DFT results

Calculations on substitutional Mn on the Si site in zincblende Si0.5Ge0.5 (an ordered alloy, charge -2, spin 5/2, about Td symmetry, nucleus: Ge with 3 Si at 2.37 Å and 1 Mn at 2.46 Å, 2.46 Å from the atom with the most spin, mean of 4 alike) with HSE (remark: the isotropic part lacks core polarization) yield a ⁷³Ge principal hyperfine coupling constant of smallest magnitude of 5.38 MHz, a germanium-73 hyperfine tensor eigenvalue with the middle absolute value of 5.38 MHz and a largest-magnitude principal value of the ⁷³Ge hyperfine tensor of 5.77 MHz.
Calculations on the N–vacancy pair (N_Ge–V_Ge) in α-Ge (at the measured lattice, charge 0, spin 1/2, about Cs symmetry, nucleus: Ge with 3 Ge at 2.45 to 2.47 Å, with the most spin) with HSE (remark: probably depends on the cell's size; sensitive to the k-mesh; rough, as it's sensitive to the k-mesh; the isotropic part lacks core polarization) yield a ⁷³Ge principal hyperfine coupling constant of smallest magnitude of -155 MHz, a germanium-73 hyperfine tensor eigenvalue with the middle absolute value of -155 MHz and a largest-magnitude principal value of the ⁷³Ge hyperfine tensor of -205 MHz.
With HSE, we obtain for the Si–vacancy complex (Si_Ge–V_Ge) in rutile GeO2 (P42/mnm) (charge -3, spin 1/2, about C1 symmetry, nucleus: Ge with 6 O at 1.77 to 1.95 Å, 3.55 Å from the atom with the most spin) (remark: the isotropic part lacks core polarization) a ⁷³Ge principal hyperfine coupling constant of smallest magnitude of 0.49 MHz, a germanium-73 hyperfine tensor eigenvalue with the middle absolute value of 0.66 MHz and a largest-magnitude principal value of the ⁷³Ge hyperfine tensor of 0.68 MHz.
Calculations on the Ge–Mg complex (Ge_Al–Mg_Al) in alpha-Al2O3 (R-3c) (charge +1, spin 1/2, about C1 symmetry, nucleus: Ge with 6 O at 1.86 to 1.95 Å, part of the defect, 4.0 Å from the atom with the most spin) with HSE (remark: HSE06, which gave the structure, may spread the hole too far; the isotropic part lacks core polarization) yield a ⁷³Ge principal hyperfine coupling constant of smallest magnitude of 0.05 MHz, a germanium-73 hyperfine tensor eigenvalue with the middle absolute value of -0.05 MHz and a largest-magnitude principal value of the ⁷³Ge hyperfine tensor of 0.06 MHz.